[DFT-HSE06] Rh2In2Sn (No. 127): calculated E_g = 0.0 eV
[DFT-PBEsol] Ta2Fe3Sn (No. 194), V(Ta)⁰ center, 36-atom cell: electronic density of states near the Fermi level (within about 0.4 eV) = 0.948 states/eV per atom, spin polarisation in the vicinity of the Fermi level = -0.42 %, net spin magnetisation per cell = 25.93 Bohr magnetons, max. atomic spin moment m_s = 1.596 Bohr magnetons